Computed values

crystal & space group & case & method & remark & highest phonon wavenumber at q = 0 (without LO–TO splitting) [cm-1] \\
\hline
Sc$_{2}$RuIn & P4/mmm & at 1.5 GPa & PET-OMat-S (machine-learned potential) & without LO-TO splitting & 317 \\
LiLuS$_{2}$ & R$\bar{3}$m & - & vdW-DF2 & without LO-TO splitting & 287 \\
KNaLiVTe$_{4}$ & I$\bar{4}$ & - & SevenNet-l3i5 (machine-learned potential) & without LO-TO splitting & 319 \\
BaSr$_{3}$Ag$_{4}$Sb$_{4}$ & C2/m & - & PET-OMat-S (machine-learned potential) & without LO-TO splitting & 153 \\